Simulation summary

Crystal & Symmetry & Case & Method & Theoretical E_gap [eV] \\
\hline
Hf3PtSe8 & P-3m1, no. 164 & under biaxial strain of -4.5% in the (0001) plane, other dimensions fixed & rev-vdW-DF2 & 0.00 \\
Ag4Co & Ibam & +1.5% uniaxial strain along [100], other dimensions held & MS1 & 0.00 \\